Calculated properties

| crystal | system | method | remark | zinc 2p core-level binding energy minus its mean value in the film without defects [eV] |
|---|---|---|---|---|
| InGaZnO4 (amorphous) | Zn atom (neighbours O at 1.93, 1.98, 2.07 and 2.14 Å; nearest metal Ga at 3.06 Å; 2.06 Å from the defect) at an O vacancy (charge +2; the missing O was bonded to 1 Ga and 3 Zn; nearest metals Zn at 2.1 Å, Zn at 2.1 Å, Ga at 2.1 Å, Zn at 2.3 Å and Ga at 3.1 Å) | HSE06 ΔSCF on r²SCAN geometries | not checked against measurements; a learned potential made the glass; without the cell's charged background, about 0.2 eV higher per unit of positive charge | 0.96 |